{"compound": "Si-I", "system": "substitutional nitrogen neighboring substitutional gold (N_Si–Au_Si), charge +1, Cs symmetry", "method": "HSE06 at r²SCAN's lattice", "⟨d(N–Si)⟩ (defect N, 3 neighbors, 64-site cell, 1 k-point) [Å]": 1.856}